Computed values

OFR2 predicts that LaPdZnPb₂ (I4̄m2) has a volume per atom of 24 Å³ per atom.
GGA-PBEsol gives InAl3PSb3 (R3m) (-2% uniaxial strain along [11-20]) a volume per atom of 28 Å³ per atom.
PBEsol+D3 gives BaSrTe2 (R-3m) a lowest zone-centre optic mode frequency (negative when imaginary) of 85.15 1/cm.
HSE06 gives CaMnSi₂O₆ (R3̄) (uniaxial strain ∥ [112̄0]: -2%) a magnetization M of 0.5 μB per atom.
GGA-PBEsol gives Cu3Au-type Pt₃In (+3.6% [001] uniaxial strain, lateral dimensions fixed) a calculated energy gap of 0.0 eV. Measurements on unstrained Pt3In (Cu3Au type, Pm-3m) find a band gap of 0 eV (a metal, no gap).
LDA gives MgCd₅ (P6̄2m) a volume per atom of 20 Å³ per atom.
HSE06 gives K₂HfRuO₆ (Fm3̄m) (remark: doubtful: the cells may be in different spin or electronic states, so their differences needn't come from the stated change) a calculated energy gap of 0.0 eV.
LDA predicts that CSi₂ (Imm2) has a DOS near EF (about ±0.2 eV) of 0.129 states/eV per atom.
PBEsol+D3(BJ) predicts that InGaAlAs₃ (Pmm2) has a calculated Eg^dir of 0.428 eV.
HSE06 gives Al2PAs (P3m1) (-1.2% biaxial strain in the (0001) plane) a calculated Eg^dir of 2.932 eV, a strain energy of 3.795 meV per atom and a mean in-plane stress σ∥ (positive = tensile) of -2.353 GPa.
GGA-PBEsol gives BaIr₂BAs (I4mm) a volume per atom of 19 Å³ per atom.
MACE-MPA-0 (machine-learned potential) predicts that PNSe (I2₁2₁2₁) has a ΔHf of 0.0 eV/atom.